- Ba6O5F [C2/m], (010) surface, 5.8 Å film: HSE06 calculated band gap 0.00 eV
- HgP₂(100) slab [Pna2₁], 4.9 Å slab: HISS calculated band gap 2.08 eV
- Fe₃Ga₂Si₄ [Cmcm]: HSE06 calculated band gap 0.00 eV
- SrLa₂S₂F₄(100) slab [I4/mmm], 8.0 Å slab: HSE06 calculated band gap 3.51 eV